Calculations on a (100)-oriented surface of CsSbF4 (#5) (7.5 Å thick film) with hybrid DFT (HSE06) yield a calculated VBM–CBM gap of 5.7 eV. With r2SCAN+rVV10, we obtain for the (101) surface of Sc4NbCo5 (P4/mmm) (12.1 Å film) (remark: doubtful: it includes the strain energy of another functional's geometry) a surface energy γ of 2.5 J/m^2. With DFT (r2SCAN), we obtain for O incorporated on the Cl sublattice (4-fold site) in KCdCl3 (#74) (on 1 of 18 sublattice sites) a net spin magnetization integrated over the cell of 1 μ_B and a largest local spin magnetic moment μ_spin of 0.899 μ_B. With DFT (PBEsol), we obtain for Hf incorporated on the Sc sublattice (next to 8 Sc and 4 Y) in Y2Sc3 (#139) (on 1 of 15 sublattice sites) a near-Fermi-level density of states (DOS, window half-width ≈ 0.4 eV) of 1.682 states/eV per atom.